Calculated properties

| compound | symmetry | experiment | method | result |
|---|---|---|---|---|
| TiVO4 | P2/m | - | r2SCAN+U | crystallographic density Dx 3.99 g/cm³; energy relative to competing phases 27 meV/atom |
| CsAsO3 | P21/c | - | hybrid DFT (HSE06) | calculated smallest valence-to-conduction band separation at the same k-point 5.68 eV |
| CuBi | Pmma | CuBi (phase not stated): band gap = 0 eV (a metal, no gap) | optB86b-vdW | calculated electronic band gap 0.00 eV |
| HfZrNi2 | Pmma | - | DFT (r2SCAN) | crystallographic density Dx 9.88 g/cm³; energy relative to competing phases 0 meV/atom; cohesive energy (E_coh) 5.82 eV per atom; electronic density of states at the Fermi level N(EF) 0.52 per eV per atom |